Formula	Symmetry	Method	Result
RbTi4O8	Cm, no. 8	r2SCAN+U	E_f -3.17 eV per atom
Cs2KMn(CN)6	P21/c	r2SCAN meta-GGA	electron effective mass for density of states calculations 8.2 m_e; effective density of states in the conduction band at 300 K 5.9e+20 per cm³; energy offset of the next same-spin conduction band 0.00 eV; exchange splitting between the conduction band minima of the two spin channels 2.50 eV; hole DOS mass mdh 14 m_e; NV (300 K) 1.4e+21 per cm³
C18H12N2NiS2	P21/c, no. 14	r2SCAN+rVV10	stiffness matrix element C11 36.8 GPa; stiffness matrix element C12 11.1 GPa; stiffness matrix element C13 9.4 GPa; stiffness matrix element C22 23.6 GPa; stiffness matrix element C23 17.3 GPa; stiffness matrix element C33 21.9 GPa
TaNiAl	Imma	r2SCAN meta-GGA	ωp 3.21 eV; square root of the mean-square Fermi velocity 3.03 ×10⁵ m/s; resistivity–mean free path product (ρλ) 16.3 ×10⁻¹⁶ Ω m²; lowest Drude plasma frequency 3.05 eV; Drude plasma energy (maximum over directions) 3.31 eV; ρ0λ along the best axis 14.9 ×10⁻¹⁶ Ω m²